Simulation summary

formula, space group, theory, elastic Debye temperature [K]
CdBaOSe, "P6₃mc, no. 186", DFT (LDA), 224.9
PbCu₂Se₂Te, "Imm2, no. 44", DFT-PBEsol, 162.6
FrLiHgS2, I-4m2, DFT-PBEsol, 181.9
CdBe₃S₃Se, "R3m, no. 160", DFT-PBEsol, 420.7